LiCd2GaS4 [I-42m] was studied in SCAN, where its harmonic mean of the directional hole effective masses equals 0.514 mₑ. triclinic Tl3InH4S4 [No. 1] was studied in SOGGA, where its harmonic mean of the directional hole effective masses equals 1.365 mₑ. Within DFT-PBEsol, cubic K2NbAsO6 [No. 225] (remark: doubtful) is found to have a harmonic mean of the directional hole effective masses of 1.335 mₑ. Within DFT-PBEsol, monoclinic Cs2CaCd2Te4 [No. 12] is found to have a harmonic mean of the directional hole effective masses of 0.468 mₑ, a Voigt–Reuss–Hill shear modulus of 12.26 GPa, a Hill Young's modulus E_H of 30.65 GPa, a ν_VRH of 0.250 and a polycrystalline longitudinal sound velocity of 2.651 km/s. TiIrCdAl [F-43m] was studied in TASK, where its harmonic mean of the directional hole effective masses equals 0.665 mₑ. Within DFT-PBEsol, LiTlGeF6 [P312] is found to have a harmonic mean of the directional hole effective masses of 1.208 mₑ, a Voigt–Reuss–Hill shear modulus of 12.49 GPa, a Hill Young's modulus E_H of 32.96 GPa, a stiffness matrix element C11 of 49.57 GPa and a stiffness matrix element C12 of 22.46 GPa. Within DFT-PBEsol, LiInSnTe3Se [P1] is found to have a harmonic mean of the directional hole effective masses of 0.257 mₑ, a Voigt–Reuss–Hill shear modulus of 12.19 GPa, a Hill Young's modulus E_H of 30.93 GPa, a ν_VRH of 0.269 and a polycrystalline longitudinal sound velocity of 2.710 km/s. GaAl4BP6 [Cm] was studied in DFT (LDA), where its harmonic mean of the directional hole effective masses equals 0.358 mₑ. Within LMBJ, CaCd2Ga2N4 [Cm] is found to have a harmonic mean of the directional hole effective masses of 0.676 mₑ. Within DFT (r2SCAN), monoclinic CsMgAuSeS [No. 12] (remark: doubtful) is found to have a harmonic mean of the directional hole effective masses of 0.541 mₑ. rhombohedral CsKNb2O6 [No. 160] was studied in DFT (LDA), where its harmonic mean of the directional hole effective masses equals 1.926 mₑ. Within DFT (LDA), rhombohedral Sc2ZnTiO6 [No. 148] is found to have a harmonic mean of the directional hole effective masses of 1.035 mₑ. Within mBJ, monoclinic K2ZnPbO4 [No. 10] is found to have a harmonic mean of the directional hole effective masses of 1.964 mₑ. Within r2SCAN-L, trigonal InAl5As3P3 [No. 156] is found to have a harmonic mean of the directional hole effective masses of 0.336 mₑ. Within BEEF-vdW, rhombohedral LiZnAs (lithium zinc arsenide) [No. 166] is found to have a harmonic mean of the directional hole effective masses of 0.161 mₑ. tetragonal Ti4Pt4GeSi3 [No. 121] was studied in DFT (r2SCAN), where its harmonic mean of the directional hole effective masses equals 0.683 mₑ. tetragonal Mg2PbSe4 [No. 121] was studied in DFT-PBEsol, where its harmonic mean of the directional hole effective masses equals 0.341 mₑ, its Voigt–Reuss–Hill shear modulus equals 10.56 GPa, its Hill Young's modulus E_H equals 27.14 GPa, its stiffness matrix element C11 equals 25.47 GPa and its stiffness matrix element C12 equals 13.75 GPa. CsK2TlF4 [Cm] was studied in r2SCAN-L, where its harmonic mean of the directional hole effective masses equals 0.837 mₑ and its mixing energy relative to Cs3TlF4 and K3TlF4 in the R3m structure equals 38.54 meV/atom. Within DFT (r2SCAN), Zn5S2Te3 [R3m] is found to have a harmonic mean of the directional hole effective masses of 0.278 mₑ. trigonal InGa5P3As3 [No. 156] was studied in DFT-PBEsol (remark: doubtful: the gap is so narrow that the bands may be inverted), where its harmonic mean of the directional hole effective masses equals 0.148 mₑ. Within DFT (LDA), monoclinic Bi3Tl3Se2STe3 [No. 8] (remark: doubtful: the gap is so narrow that the bands may be inverted) is found to have a harmonic mean of the directional hole effective masses of 0.217 mₑ. Within DFT (LDA), monoclinic ScAlO3 (scandium aluminate) [No. 11] (remark: doubtful) is found to have a harmonic mean of the directional hole effective masses of 2.241 mₑ. trigonal Ca2SnTe3 [No. 164] was studied in WC, where its harmonic mean of the directional hole effective masses equals 0.339 mₑ. triclinic ZrSe2Cl2 [No. 2] was studied in optB88-vdW, where its harmonic mean of the directional hole effective masses equals 2.041 mₑ.